{"formula": "Cu2Sn", "sg": "P4/nmm", "xc": "r²SCAN", "DOS(EF) [per eV per atom]": 0.32}
{"formula": "Eu2VO4(SO4)", "sg": "I-4m2", "xc": "r²SCAN", "DOS(EF) [per eV per atom]": 0.89}
{"formula": "La3CoSn", "sg": "P-1", "xc": "r²SCAN", "DOS(EF) [per eV per atom]": 0.81}
{"formula": "Sr2ScAg3Sb4", "sg": "P-4m2", "xc": "r2SCAN+rVV10", "DOS(EF) [per eV per atom]": 0.41}
{"formula": "ZrAl3-type Pd3Tl", "sg": "I4/mmm", "xc": "r²SCAN", "DOS(EF) [per eV per atom]": 0.20}
{"formula": "BaAg3", "sg": "Pmmn", "xc": "r²SCAN", "DOS(EF) [per eV per atom]": 0.38}
{"formula": "YPd4Au3", "sg": "Pmma", "xc": "r²SCAN", "DOS(EF) [per eV per atom]": 0.31}
{"formula": "Sc4PdIn3", "sg": "P4/mmm", "xc": "r²SCAN", "DOS(EF) [per eV per atom]": 0.62}